Simulation summary

- Mo6NaCl13 [P-1]: r2SCAN+U and r2SCAN+U+rVV10 static k value 5.4
- copper(I) tetrabromoaluminate [P-42c]: r2SCAN+rVV10 and r2SCAN (remark: signs depend on the cell's orientation) piezoelectric matrix element d14 (strain-charge form) 5.4 pC/N, piezoelectric matrix element d36 (strain-charge form) 11.7 pC/N
- La2O2(O2) [C2/m]: DFT-r2SCAN calculated VBM–CBM gap 3.22 eV
- GaPSe3S [P1]: r2SCAN and r2SCAN+rVV10 n for E ∥ (θ = 71° from z, φ = −100° from x) 2.474, n for E ∥ (θ = 83° from z, φ = −7° from x) 2.514, n for E ∥ (θ = 20° from z, φ = 104° from x) 2.571